r²SCAN+D3(BJ) predicts that ZrTiNb2I12 (C2/m) has a mean distance from Zr to its 8 nearest neighbours of 2.966 Å and a mean distance from Ti to its 8 nearest neighbours of 2.906 Å.

r²SCAN gives Hf2ZrRu3Co3Al3 (Imm2) a mean distance from Zr to its 8 nearest neighbours of 2.658 Å.

r²SCAN gives the hafnium zirconium titanium oxide HfZrTi₂O₈ (P2) a mean distance from Zr to its 8 nearest neighbours of 2.217 Å and a mean distance from Hf to its 8 nearest neighbours of 2.200 Å.